{"compound": "clean W(110)", "system": "reaction MoCl5 → MoCl4* + Cl* at a full inhibitor layer of butyl(dimethylamino)dimethylsilane (bound by SiMe2(nBu)(NMe2) → SiC8H20N* + ½ H2; 2.0 per nm²), less one molecule per cell,, 1.48 nm² cell", "method": "rev-vdW-DF2//r2SCAN+rVV10", "remark": "not checked against measurements; from a constrained structure, not a true saddle; its electronic state is in doubt", "activation energy from the adsorbed state [eV]": 0.37}
{"compound": "Ir(111) with 8.8 F/nm² on the terrace", "system": "etch step *IrF3 + *F → IrF4(g) (the Ir is an adatom, and takes F from the terrace), 1.02 nm² cell", "method": "r2SCAN+rVV10", "remark": "not checked against measurements", "energy barrier [eV]": 0.87, "energy barrier of the back reaction from the adsorbed products [eV]": 0.33}
{"compound": "otherwise clean Si0.75Ge0.25(001)-2×1", "system": "reaction Cl* + H* → HCl(g) (recombinative desorption) at the two atoms of one dimer (Si-Cl and Si-H), 2.41 nm² cell", "method": "r2SCAN+rVV10", "remark": "this method missed its lab check on barriers; a higher saddle may lie on the way; one random arrangement of the alloy; the saddle may be that of another motion; the surface rearranged as it relaxed", "activation energy E_a [eV]": 2.56, "backward barrier from an intermediate [eV]": 0.92, "maximum uphill energy along the full pathway through desorption, from any state to any later one [eV]": 2.88}
{"compound": "amorphous SiO2 with an OH coverage of 4.1 nm⁻²", "system": "etch step (*O)3Si(OH) + SF4(g) → (*O)3SiF + SF3(OH)(g) (SF4 replacing OH), at a site where one Si atom starts bonded to O at 1.59, O at 1.61, O at 1.64, O at 1.65 Å, 1.45 nm² cell", "method": "ωB97M-V//r2SCAN+rVV10 with a CCSD(T) cluster correction", "remark": "r2SCAN+rVV10 missed its lab check on barriers; one patch of a glass that a learned potential made; one site of one small amorphous model; the surface is metastable, as it has a lower form", "activation barrier relative to the adsorbed state [eV]": 1.26, "E_TS − E_separated reactants [eV]": 0.82, "energy barrier of the back reaction from the adsorbed products [eV]": 1.47}
{"compound": "NH2/NH-terminated amorphous Si3N4 (4.3 NH2/nm², 4.3 NH/nm²)", "system": "reaction [C5H7O2]* + Mo(NtBu)2(NMe2)2 → NMe2* + [C5H7O2]Mo(NtBu)2(NMe2) (Mo(NtBu)2(NMe2)2 = bis(tert-butylimido)bis(dimethylamido)molybdenum) at a full inhibitor layer of acetylacetone (enol) (bound by Hacac + NH2* → C5H7O2* + NH3; 3.4 per nm²), 1.16 nm² cell", "method": "HSE06-D3(BJ)//r2SCAN+rVV10", "remark": "not checked against measurements; crowded by its periodic images; from a constrained structure, not a true saddle; its edge-sharing tetrahedra may be unusually reactive; one patch of a glass that a learned potential made; the slab has a lower form", "activation energy from the adsorbed state [eV]": 5.92}
{"compound": "clean C54-TiSi2(001)", "system": "reaction C4H10O3P* → C4H10O2P* + O* at a full inhibitor layer of butylphosphonic acid (bound by BuPO3H2 → PC4H10O3* + H*; 3.8 per nm²), 1.57 nm² cell", "method": "rev-vdW-DF2//r2SCAN+rVV10", "remark": "r2SCAN+rVV10 missed its lab check on layers' densities and losses; a higher saddle may lie on the way; the slab has a lower form", "reaction barrier [eV]": 1.50}
{"compound": "adsorbate-free Si0.25Ge0.75(001)-(2×1) with its in-plane lattice constrained to that of Si (−3.0%)", "system": "reaction BH3(g) → BH2* + H* (dissociative adsorption) at the two atoms of one dimer (bare Si and bare Si), 2.36 nm² cell", "method": "HSE06-D3(BJ)//r2SCAN+rVV10", "remark": "r2SCAN+rVV10 missed its lab check on barriers; one random arrangement of the alloy", "activation barrier relative to the adsorbed state [eV]": 0.08, "E_TS − E(separated reactants) [eV]": -1.98, "reverse reaction barrier [eV]": 0.02}
{"compound": "otherwise bare Si(001)-(2×1)", "system": "reaction Cl* + H* → HCl(g) (recombinative desorption) at facing atoms of two dimer rows (Si-Cl and Si-H), 2.36 nm² cell", "method": "HSE06-D3(BJ)//r2SCAN+rVV10", "remark": "r2SCAN+rVV10 missed its lab check on barriers; a spin crossing wasn't calculated; a state with two lone dangling bonds may have a lower, spin-polarized form", "activation energy E_a [eV]": 2.21, "reverse barrier height with respect to the products in their adsorbed state [eV]": 0.06, "maximum uphill energy along the full pathway through desorption, from any state to any later one [eV]": 2.60}
{"compound": "non-crystalline RuO2 skin on Ru(0001) carrying 3.8 OH groups per nm² (native oxide of ruthenium, modelled)", "system": "reaction OH* + H2 → H* + H2O, 1.57 nm² cell", "method": "RPBE//r2SCAN+rVV10", "remark": "r2SCAN+rVV10 missed its lab check on barriers; its electronic state is in doubt; one patch of a glass that a learned potential made", "activation energy from the adsorbed state [eV]": 0.58, "energy of the transition state with respect to the separated reactants [eV]": 0.77}
{"compound": "amorphous InGaZnO4 with 6.9 OH/nm²", "system": "reaction O-H* + O-Si(SiCl3)Cl2* → (O)2Si(SiCl3)Cl* + HCl (later ligand exchange; following O-H* + Si2Cl6 → O-Si(SiCl3)Cl2* + HCl; the grafted Si is bonded to one O of the surface; SiCl3 = trichlorosilyl), 1.16 nm² cell", "method": "ωB97M-V//r2SCAN+rVV10", "remark": "r2SCAN+rVV10 missed its lab check on barriers; may be largely strain; one patch of a glass that a learned potential made", "activation energy E_a [eV]": 0.34, "reverse barrier height with respect to the products in their adsorbed state [eV]": 0.49, "maximum uphill energy along the full pathway through desorption, from any state to any later one [eV]": 0.40}
{"compound": "Cl-covered Si0.5Ge0.5(001)-(2×1) under −2.0% epitaxial strain, commensurate with Si", "system": "reaction H(g) + Cl* → HCl(g) (abstraction by a radical) at a surface Si atom, 2.36 nm² cell", "method": "HSE06-D3(BJ)//r2SCAN+rVV10 with a ωB97M-V cluster correction", "remark": "r2SCAN+rVV10 missed its lab check on barriers; one random arrangement of the alloy", "activation barrier relative to the adsorbed state [eV]": 0.50, "E_TS − E(separated reactants) [eV]": 0.53, "reverse barrier height with respect to the products in their adsorbed state [eV]": 1.09, "maximum uphill energy along the full pathway through desorption, from any state to any later one [eV]": 0.53}
{"compound": "fully H-covered 4H-SiC(0001) with one adatom on each top Si site", "system": "reaction Si-H* + RuCp2 → Si-Ru(C5H5)* + CpH (RuCp2 = bis(cyclopentadienyl)ruthenium), 0.98 nm² cell", "method": "HSE06-D3(BJ)//r2SCAN+rVV10", "remark": "r2SCAN+rVV10 missed its lab check on barriers; a higher saddle may lie on the way; on the hexagonally stacked one of this polytype's two terraces", "activation energy from the adsorbed state [eV]": 3.18, "energy of the transition state with respect to the separated reactants [eV]": 2.65}
{"compound": "hydroxylated (-111) surface of monoclinic ZrO2, with 4.5 bridging OH groups per nm²", "system": "reaction C4H12NSi* + H2O → C4H13NOSi + H* at a full inhibitor layer of bis(dimethylamino)dimethylsilane (bound by SiMe2(NMe2)2 + H* → SiC4H12N* + C2H7N; 2.3 per nm²), 1.33 nm² cell", "method": "r2SCAN+rVV10", "remark": "this method missed its lab check on layers' densities and losses; a higher saddle may lie on the way", "activation energy from the adsorbed state [eV]": 1.45, "energy of the transition state with respect to the separated reactants [eV]": 0.40}
{"compound": "amorphous sp² network of BN", "system": "reaction B-N + NH3 → B-NH2 + H-N of one molecule with one B-N bond, at the bond with the lowest transition state found", "method": "rev-vdW-DF2 on r2SCAN+rVV10 geometries", "remark": "barely checked against measurements; the glass is a bond-switching model; probably about 0.2 eV too low, to judge by coupled cluster on molecules", "E_TS − E(lowest state of the molecule beside the bond) [eV]": 0.14}
{"compound": "borophosphosilicate glass with three B and two P to 14 Si (modelled as Si28B6P4O75)", "system": "reaction Si-O + H2 → Si-H + H-O of one molecule with one Si-O bond, at the bond with the lowest transition state found", "method": "PBE0-D3(BJ) on r2SCAN+rVV10 geometries", "remark": "barely checked against measurements; the glass is a bond-switching model; probably about 0.2 eV too low, to judge by coupled cluster on molecules; a higher saddle may lie on the way", "E_TS − E(lowest state of the molecule beside the bond) [eV]": 1.49}
{"compound": "TiN (100), bare", "system": "reaction PhNMe2 → C8H10N* + H* (by C-H scission, on the surface's metal atoms; PhNMe2 = N,N-dimethylaniline), 1.16 nm² cell", "method": "optB88-vdW//r2SCAN+rVV10", "remark": "r2SCAN+rVV10 missed its lab check on barriers", "activation energy from the adsorbed state [eV]": 1.69, "energy of the transition state with respect to the separated reactants [eV]": 0.28}